DFT results

Calculations on SnCu [Cmcm] with DFT-PBEsol yield an electron-phonon interaction constant lambda of 0.433 and an electronic mean free path at T = 300 K of 12.31 nm.